Simulation summary

RbCu3Ni4(P2O6F)(P2O7)3 (P1, No. 1); r2SCAN+U; mass density: 3.96 g/cc; energy above the convex hull of competing phases: 56 meV/atom
Rb5Ag42 (P-3); r2SCAN+rVV10; mass density: 7.17 g/cc; energy above the convex hull of competing phases: 23 meV/atom; crystal binding energy relative to isolated atoms: 2.90 eV/atom; D(E_F): 0.27 per eV per atom